At the r²SCAN level, Pt2RhMo (space group I-4m2, no. 119) shows an absorptive part ε2 of the interband dielectric function averaged from 800 to 2500 nm of 54.
At the r²SCAN level, DyVB4 (space group Pbam) shows an absorptive part ε2 of the interband dielectric function averaged from 800 to 2500 nm of 27.
According to r²SCAN, Ti3W2MoB4 (space group Amm2) has an absorptive part ε2 of the interband dielectric function averaged from 800 to 2500 nm of 31.
At the r²SCAN level, CuIr2Ti (space group P4/mmm, no. 123) shows an absorptive part ε2 of the interband dielectric function averaged from 800 to 2500 nm of 34.
According to r²SCAN, Al3PdRhNiZr3 (space group P-6, no. 174) has an absorptive part ε2 of the interband dielectric function averaged from 800 to 2500 nm of 32.
According to r²SCAN, CoFe3Ti4 (space group Pmmm, no. 47) has an absorptive part ε2 of the interband dielectric function averaged from 800 to 2500 nm of 23.
According to r²SCAN, In4Ni2Sc3 (space group P-6, no. 174) has an absorptive part ε2 of the interband dielectric function averaged from 800 to 2500 nm of 28.
At the r²SCAN level, Fe3Ta2Ge (space group P63/mmc, no. 194) shows an absorptive part ε2 of the interband dielectric function averaged from 800 to 2500 nm of 49.